Computed values

| Formula | Space group | Functional | Remark | Mixing enthalpy with respect to Pm-3m La4O and Pm-3m Y4O [meV atom⁻¹] |
|---|---|---|---|---|
| La2Y2O | P4/mmm, no. 123 | r²SCAN | doubtful: the cell and its end members may not have kept one structure | -66.33 |